Simulation summary

According to HSE06, a neutral Mg interstitial in Mg3Y3PdCuAl (space group P3) (supercell size: 27 atoms, reference: pure elements) (remark: doubtful: it includes the strain energy of another functional's geometry) has a defect formation enthalpy ΔH_f of 1.55 eV.
At the PBEsol+DMFT level, LiCu3MnSe4 (space group P-43m) shows a largest local d moment surviving at long times in the paramagnet of 3.731 μ_B and a maximum instantaneous local moment of a d shell of 3.888 μ_B.